Calculated properties

## magnesium cadmium zinc telluride Mg2Cd3ZnTe6 in C222, No. 21
PBE results
lattice constant a: 6.514 Å
unit cell dimension b: 19.55 Å
cell length c: 6.493 Å